Formula, System, Method, Remark, Result
O-vacancy defect in a-In-Ga-Zn-O of metal composition In:Ga:Zn = 3:1:2 (atomic), "3-site average, local environment of the O site: 1 In, 1 Ga, 2 Zn", HSE, "a learned potential made the glass; not checked against measurements; the RPA puts such levels lower in energy; leaves out sites that trap nothing; some of its traps are shallow in r2SCAN, and may ionise in a larger cell", "energy of the conduction band minimum relative to the (+2/0) transition level, after any downhill hop at each charge -0.18 eV"
amorphous indium gallium zinc oxide (In:Ga:Zn = 2:1:3 in atomic ratio) with interstitial oxygen, "at a site where it rests at charge 0 as a peroxide ion, with O bonded to Zn at 1.95 Å, Zn at 1.97 Å, Zn at 2.43 Å, and O bonded to Zn at 1.95 Å, In at 2.22 Å", HSE, "a learned potential made the glass; not checked against measurements, and a related check on crystals missed; a single hole may be bound too weakly; one site in one model; a lower form of another sort isn't counted", trap depth E_c − E_t (0/−1) 0.01 eV; trap depth E_c − E_t (−1/−2) 1.45 eV; trap level E_t − E_v (0/−1) 2.23 eV; trap level E_t − E_v (−1/−2) 0.79 eV
"O_i in a melt-quenched a-InGaZnO₄ model, dT/dt = -3 K/ps during the quench", "at a site where it rests at charge 0 as a peroxide ion, with O bonded to Ga at 2.06 Å, In at 2.37 Å, In at 2.44 Å, and O bonded to Ga at 1.86 Å, In at 2.44 Å", r²SCAN, "a learned potential made the glass; not checked against measurements, and a related check on crystals missed; a single hole may be bound too weakly; one site in one model; includes a lasting rearrangement of the glass", trap depth E_c − E_t (0/−1) 0.38 eV; trap level E_t − E_v (0/−1) 1.06 eV
amorphous indium gallium zinc oxide (In:Ga:Zn = 10:1:1 in atomic ratio) with interstitial oxygen, "at a site where it rests at charge 0 as a peroxide ion, with O bonded to In at 2.24 Å, Ga at 2.26 Å, In at 2.27 Å, and O bonded to In at 2.14 Å, In at 2.29 Å", HSE06 (relaxed in HSE06), "a learned potential made the glass; not checked against measurements, and a related check on crystals missed; one site in one model", trap depth E_c − E_t (0/−1) 0.19 eV; trap depth E_c − E_t (−1/−2) 0.83 eV; trap level E_t − E_v (0/−2) 1.59 eV; trap level E_t − E_v (0/−1) 1.91 eV; trap level E_t − E_v (−1/−2) 1.27 eV
interstitial hydrogen in amorphous indium zinc oxide (In:Zn = 5:1), mean across sites, HSE, a learned potential made the glass; not checked against measurements; the RPA puts such levels lower in energy, position of the (+1/-1) defect level below the bottom of the conduction band (hydride centres only in the -1 state) -1.40 eV
N-for-O substitution in amorphous In-Zn oxide with 1 In to every 1 Zn, "O site, d(O–In) = 2.10, 2.14, 2.17, 2.18 Å in the pristine structure", r²SCAN, "a learned potential made the glass; not checked against measurements, and a related check on crystals missed; a single hole may be bound too weakly; one site in one model", trap depth E_c − E_t (+1/0) -0.09 eV; trap depth E_c − E_t (0/−1) 0.61 eV; trap level E_t − E_v (+1/0) 0.98 eV; trap level E_t − E_v (0/−1) 0.28 eV
Sb_N defect in a freestanding h-BN monolayer, -, HSE, the conduction band edge is a weakly bound state; such values missed their lab check, trap depth E_c − E_t (+1/0) 5.67 eV; trap depth E_c − E_t (0/−1) 0.16 eV
substitutional Cl at the O site in a-InGaZnO with In:Ga:Zn = 1:2:1, mean across sites, HISS, "a learned potential made the glass; not checked against measurements; some of its traps are shallow in r2SCAN, and may ionise in a larger cell", trap depth E_c − E_t (+1/−1) -0.45 eV
substitutional N at the O site in a-InGaZnO with In:Ga:Zn = 3:2:1, "O site with bonds of 1.87 Å to Ga, 2.04 and 2.09 Å to Zn and 2.10 Å to In before substitution", HSE06 (relaxed in HSE06), "a learned potential made the glass; not checked against measurements, and a related check on crystals missed; one site in one model; includes a lasting rearrangement of the glass", trap depth E_c − E_t (+1/0) 1.09 eV; trap level E_t − E_v (+1/−1) 1.46 eV; trap level E_t − E_v (+1/0) 1.51 eV
two H trapped at one O vacancy in amorphous In–Ga–Zn–O with an In:Ga:Zn cation ratio of 3:1:1, mean across sites, HISS, a learned potential made the glass; not checked against measurements, "trap depth E_c − E_t (+2/0) -0.50 eV; energy of the conduction band minimum relative to the (+2/0) transition level, after any downhill hop at each charge -0.40 eV"
interstitial oxygen in amorphous indium gallium oxide (In:Ga = 3:1), "peroxo site, q = 0 geometry: d(O–Ga) = 1.95 Å, d(O–In) = 2.22 Å, d(O′–Ga) = 1.93 Å, d(O′–In) = 2.33 Å", DD-PBE0, "a learned potential made the glass; not checked against measurements, and a related check on crystals missed; a single hole may be bound too weakly; one site in one model", trap depth E_c − E_t (0/−1) 0.38 eV; trap depth E_c − E_t (−1/−2) 1.20 eV; trap level E_t − E_v (0/−1) 2.62 eV; trap level E_t − E_v (−1/−2) 1.81 eV
an O vacancy in amorphous In-Zn oxide (In:Zn = 1:3), mean over sites, HSE06 (relaxed in HSE06), "a learned potential made the glass; not checked against measurements; the RPA puts such levels lower in energy; leaves out sites that trap nothing, so probably too deep for the whole film; some of its traps are shallow in r2SCAN, and may ionise in a larger cell", "trap depth E_c − E_t (+2/0) -0.28 eV; energy of the conduction band minimum relative to the (+2/0) transition level, after any downhill hop at each charge -0.39 eV; thermodynamic +2/0 transition level measured down from the CBM, both charges on a single site -0.12 eV"